Crystal	Symmetry	System	Functional	Remark	Result	observed
PtNi2 intermetallic	P-3m1, no. 164	Ag replacing Ni, biaxially strained by -3% in the (0001) plane ({111} in cubic notation), 5.56% replaced by silver	DFT (PBEsol)	-	unit-cell parameter a 2.550 Å; c 6.377 Å; average distance from the dopant site to its 12 nearest neighbors 2.603 Å; relative change in volume per atom 1.359 %	-
cubic Laves phase Mo2Zr	-	Nb replacing Mo, doped with 25% niobium	AM05	-	DOS within ~0.4 eV of E_F 0.790 states/eV per atom	-
MgIn3 intermetallic	I4/mmm, no. 139	(100) surface, 11.5 Å thick layer	DFT (PBEsol)	-	DOS within ~0.2 eV of E_F 0.403 states/eV per atom	-
MoTaSTe3	P3m1, no. 156	Bi replacing Te (site 3 of 3), doped with 8.33% bismuth	DFT-LDA	doubtful: the average over energy may be far from the value at the Fermi level itself, and can even change the other way	DOS within ~0.4 eV of E_F 0.548 states/eV per atom	-
LaB2C2	C2/m	neutral B interstitial, 30-atom cell, from the pure elements	DFT (PBE)	-	defect formation enthalpy ΔH_f 1.6 eV	-
ZrTi3O8 (zirconium titanium oxide)	Cm, no. 8	-	DFT (PBEsol)	-	unit-cell parameter a 10.57 Å; b-axis lattice constant 3.838 Å; c 7.649 Å; mass density 4.158 g/cm³; average nearest-neighbour interatomic distance 1.930 Å; ∠(a, c) of the conventional cell 110.9 degrees	-
Ga6TeSe5	-	2D sheet	HSEsol	-	calculated largest energy gap near the Fermi level 2.863 eV; calculated E_LUMO − E_HOMO 2.863 eV	-
(100)-oriented SnGeSi4 surface	Imm2, no. 44	8.1 Å layer with hydrogen surface passivation	revPBE	-	E_vac − E_VBM 4.4 eV	-
InGaAl2Sb4	Cm	(010) surface, 6.6 Å film	DFT (PBEsol)	-	surface energy σ 0.6 J/m^2	-
Pt8Ge3Si5	Pm, no. 6	Bi replacing Ge (next to 2 Ge and 6 Pt), site fraction 1/6	DFT (PBE)	-	DOS within ~0.4 eV of E_F 0.312 states/eV per atom	-
CoAgCu intermetallic	P3m1, no. 156	(11-20) surface, 6.6 Å thick layer	r2SCAN meta-GGA	not the ground state	electron work function 4.2 eV	-
WPt intermetallic	Pmma, no. 51	-	DFT (PBE)	-	E_form -0.2 eV atom⁻¹	-
TiCo intermetallic	R-3m, no. 166	-	DFT (PBE)	-	DOS within ~0.4 eV of E_F 1.143 states/eV per atom; free-carrier plasma energy averaged over all directions 3.191 eV; ω_p (basal plane) 3.207 eV; intraband plasma frequency ω_p (E ∥ c) 3.159 eV; directionally averaged resistivity–mean free path product 11.50 10⁻¹⁶ Ω m²; ρλ perpendicular to the c-axis 11.72 10⁻¹⁶ Ω m²	-
YScInN3 (yttrium scandium indium nitride)	P3m1, no. 156	Hf replacing Y, site fraction 1/4	DFT (PBE)	-	unit-cell parameter a 3.328 Å; c 8.028 Å; average distance from the dopant site to its 6 nearest neighbors 2.271 Å; relative change in volume per atom -1.889 %	-
corundum V2O3	R-3c	-	PBE+D2	-	magnetization M 0.4 μB/atom	-
2H-AlP	-	-	DFT (PBEsol)	-	calculated energy gap 1.8 eV	AlP (zinc blende, F-43m): band gap 2.43 eV (298 K)
C15 LaRu2	Fd-3m	Cu substituting for Ru, 1 in 16	SevenNet-l3i5 (machine-learned potential)	-	substitution energy E_sub -0.3 eV	-
Ag6ZnIn intermetallic	P4/mmm, no. 123	neutral In vacancy, periodic cell with 32 atoms	DFT (PBE)	-	DOS within ~0.4 eV of E_F 0.301 states/eV per atom	-
(11-20)-oriented CoPtOSe surface	R3m, no. 160	9.2 Å thick layer	DFT (PBE)	-	DOS within ~0.2 eV of E_F 0.849 states/eV per atom	-
Hf4S4TeSe3	-	2D sheet	HSE06 hybrid DFT	doubtful: it includes the strain energy of another functional's geometry	alloy formation energy referenced to the corresponding HfSSe and HfSTe sheets -0.739 meV/atom	-
MgSn	-	(100) film, about 11 Å thick (on the ordered crystal's own axes)	DFT-LDA	-	electron work function 4.0 eV	-
fluorite-type PtGa2	Fm-3m	neutral Ga vacancy, 24-atom cell, Pt-rich	PET-OMat-S (machine-learned potential)	-	defect formation enthalpy ΔH_f 0.4 eV	-
MgCd2ZnSe4 (magnesium cadmium zinc selenide)	P1, no. 1	Bi replacing Cd (site 2 of 2), site fraction 1/8	SCAN	-	max. atomic spin moment m_s 0.256 μ_B	-
monoclinic Ga2O3	-	Hg replacing Ga (4-fold site), doped with 25% mercury	WC	-	net μ_spin per cell 0.989 μ_B; max. atomic spin moment m_s 0.420 μ_B	-